## AsCa₂Cu₂Sb (space group Imma)
SevenNet-l3i5 (machine-learned potential) results
heat of formation: -0.68 eV atom⁻¹

## AgPd₂Sn (space group P4mm)
r2SCAN-L results
heat of formation: -0.17 eV atom⁻¹

## AsBr₄La₄P (space group C2/m)
rVV10 results
heat of formation: -1.97 eV atom⁻¹

## B₂CTe (space group I4̄2d)
SevenNet-l3i5 (machine-learned potential) results
remark: doubtful: it relaxed to a cell whose proportions differ from the given one's by over 8%
heat of formation: 0.33 eV atom⁻¹

## Cl₄Cu₂Zn (space group P4̄2m)
MS-B86bl results
heat of formation: -0.56 eV atom⁻¹

## Au4Ag2ZnCd (space group I4/mmm)
r2SCAN meta-GGA results
heat of formation: -0.13 eV atom⁻¹

## Ni₂SiTi (space group Fm3̄m)
RPA@r2SCAN results
heat of formation: -0.54 eV atom⁻¹

## AsAuRb₂ (space group Cmcm)
r2SCAN+rVV10 results
heat of formation: -0.59 eV atom⁻¹

## Cu₂S₂Se₂SnZn (space group Fmm2)
DFT (PBEsol) results
heat of formation: -0.42 eV atom⁻¹

## BeCd₃SeTe₃ (space group Pmm2)
MS-PBEl results
heat of formation: -0.43 eV atom⁻¹

## BaF₈Ra₃ (space group Pm3̄m)
r2SCAN meta-GGA results
heat of formation: -4.10 eV atom⁻¹

## AsBBaIr₂ (space group I4mm)
r2SCAN+D3(BJ) results
heat of formation: -0.66 eV atom⁻¹

## GeHgSr₂ (space group Fm3̄m)
DFT (PBEsol) results
heat of formation: -0.61 eV atom⁻¹

## AgCu₂SbTe₄ (space group I4̄2m)
r2SCAN meta-GGA results
heat of formation: -0.08 eV atom⁻¹

## NbS₈Ta₂V (space group Pmm2)
DFT-LDA results
remark: doubtful: it includes the strain energy of another functional's geometry
heat of formation: -1.14 eV atom⁻¹

## Au₂GeZn (space group Fm3̄m)
rSCAN results
heat of formation: 0.11 eV atom⁻¹

## Ir₂Ni (space group P3̄m1)
PET-OMat-S (machine-learned potential) results
heat of formation: 0.02 eV atom⁻¹

## LaSe₆Sr₂Ta (space group R3̄)
r2SCAN meta-GGA results
heat of formation: -1.71 eV atom⁻¹

## GaLiSi (space group P6₃/mmc)
DFT (PBEsol) results
heat of formation: -0.08 eV atom⁻¹

## Hf₂Ni₅RuZr₄ (space group I4mm)
DFT (PBEsol) results
heat of formation: -0.42 eV atom⁻¹

## RuCu3 (space group Cmmm)
r2SCAN meta-GGA results
heat of formation: 0.17 eV atom⁻¹

## BeHMgSb (space group P3m1)
r2SCAN meta-GGA results
heat of formation: -0.09 eV atom⁻¹

## CuInPdTi (space group F4̄3m)
HSE06 hybrid DFT results
heat of formation: -0.47 eV atom⁻¹

## CdCo₃O₄ (space group P4̄m2)
MS1 results
remark: not the ground state
heat of formation: -1.11 eV atom⁻¹